DFT results

mBEEF gives the GdCo$_{2}$B$_{2}$ (100) surface (I4/mmm) (t$_{film}$ = 8.8 Å) (remark: doubtful) a work function of 4.32 eV.
HSE06 hybrid DFT predicts that the Ni$_{2}$As (111) surface (Fm$\bar{3}$m) (t$_{film}$ = 12.5 Å) has a work function of 4.74 eV.
DFT (PBEsol) predicts that the YB (100) surface (Cmcm) (t$_{film}$ = 8.8 Å) has a work function of 3.78 eV.
r2SCAN meta-GGA gives the HfCuZn (10$\bar{1}$0) surface (P$\bar{6}$2m) (t$_{film}$ = 17.5 Å) a work function of 3.96 eV.
DFT (PBEsol) gives the TaNbMoP$_{3}$ (010) surface (Amm2) (t$_{film}$ = 9.8 Å) (remark: doubtful: the cells may differ in a second way, such as a distortion that only some of them made, so their differences needn't come from the stated change) a work function of 4.33 eV.
HSE06 hybrid DFT predicts that a (100)-oriented film of MoAlSb (roughly 9 Å in thickness, outermost Al sites occupied by Tl) has a work function of 4.08 eV.
DFT-LDA predicts that the V$_{4}$ZnC$_{2}$S (11$\bar{2}$0) surface (P$\bar{6}$m2) (t$_{film}$ = 6.0 Å) has a work function of 4.37 eV.
r2SCAN+SOC gives the LaIrRhSb$_{2}$ (100) surface (P4/nmm) (t$_{film}$ = 6.8 Å) a work function of 4.05 eV.
r2SCAN meta-GGA gives the Ti$_{6}$CrGa$_{5}$ (001) surface (Immm) (t$_{film}$ = 12.0 Å) a work function of 4.34 eV.
r2SCAN+D3(BJ)-ATM predicts that the Ba$_{2}$AuCu (010) surface (Amm2) (t$_{film}$ = 9.1 Å) has a work function of 2.67 eV.
r2SCAN meta-GGA gives the Pd$_{4}$Ag (001) surface (Immm) (t$_{film}$ = 20.8 Å) a work function of 4.95 eV.
HSEsol predicts that the V$_{2}$Mo$_{3}$Cr$_{4}$ (10$\bar{1}$0) surface (P$\bar{3}$m1) (t$_{film}$ = 3.6 Å) has a work function of 4.02 eV.
optPBE-vdW gives the BaAsF (001) surface (Cmcm) (t$_{film}$ = 4.3 Å) a work function of 3.59 eV.
HSE06 hybrid DFT gives the Co$_{2}$PtNi$_{2}$ (110) surface (I4/mmm) (t$_{film}$ = 7.3 Å) (remark: doubtful: the run may have ended in a false, metastable or unconverged electronic or spin state) a work function of 4.46 eV.
rMS-RPBEl gives the Sc$_{6}$PtCu$_{5}$ (010) surface (Cmmm) (t$_{film}$ = 20.5 Å) a work function of 3.37 eV.
BEEF-vdW gives the Ca$_{3}$Zn$_{2}$Ga (11$\bar{2}$0) surface (P$\bar{3}$m1) (t$_{film}$ = 7.7 Å) a work function of 3.43 eV.
HSE06 hybrid DFT gives the (10-10) surface of La2Rh3Zn (P63/mmc) (14.5 Å film) a work function of 2.82 eV.
BEEF-vdW gives the Nb$_{3}$AsP$_{2}$ (010) surface (Fdd2) (t$_{film}$ = 3.6 Å) a work function of 4.44 eV.
HSEsol gives the (101) surface of TaNb4Si3 (I4/mcm) (9.0 Å film) a work function of 4.03 eV.
r2SCAN meta-GGA predicts that a (010)-oriented film of YbPd$_{2}$Si (roughly 10 Å in thickness, outermost Pd sites occupied by Ag) has a work function of 3.86 eV.
HSE12s predicts that a (100)-oriented film of Rh$_{4}$NiZn (≈13-Å-thick layer with the outermost Ni substituted by Fe, indices in the ordered crystal's lattice basis) (remark: doubtful) has a work function of 4.63 eV.
optB86b-vdW predicts that the (001) surface of MgB4 (Pnma) (11.1 Å film) has a work function of 3.89 eV.
DFT (PBEsol) gives the BaRh$_{2}$Si$_{2}$ (010) surface (P2$_{1}$/c) (t$_{film}$ = 6.6 Å) a work function of 3.59 eV.
r2SCAN meta-GGA predicts that the (010) surface of PdCu5Zn6 (Cmmm) (5.7 Å film) has a work function of 4.45 eV.